Within r2SCAN, an O atom (bonded to 4 In; 3.00 Å from the defect) at interstitial H (charge -1; as a hydroxyl; nearest metals In at 2.6 Å, In at 2.8 Å, In at 2.8 Å, In at 2.8 Å and In at 3.2 Å) in amorphous indium-zinc oxide (2:1 In:Zn) (remark: not checked against measurements; a learned potential made the glass; it may ionize in a larger cell; metals trap two of the electrons, and in HSE06 such forms are almost never as stable as charge +1; includes a lasting rearrangement of the glass; without the cell's charged background, about 0.2 eV higher per unit of positive charge; with the core hole its sign may differ) is found to have a ΔEB(O 1s, initial state) with respect to the pristine-film O average of 0.26 eV and an O 1s binding energy shift in the initial-state approximation, relative to the same atom without the defect of -0.26 eV.
An O atom (bonded to 2 Ga and 1 Zn; 3.18 Å from the defect) at interstitial H (charge -1; as a hydroxyl; nearest metals Ga at 2.4 Å, Zn at 2.5 Å, Ga at 2.7 Å, Zn at 2.8 Å and Ga at 2.9 Å) in amorphous gallium-zinc oxide (2:1 Ga:Zn) was studied in r2SCAN (remark: not checked against measurements; a learned potential made the glass; metals trap two of the electrons; includes a lasting rearrangement of the glass; without the cell's charged background, about 0.2 eV higher per unit of positive charge; with the core hole its sign may differ), where its ΔEB(O 1s, initial state) with respect to the pristine-film O average equals -0.24 eV and its O 1s binding energy shift in the initial-state approximation, relative to the same atom without the defect equals -0.36 eV.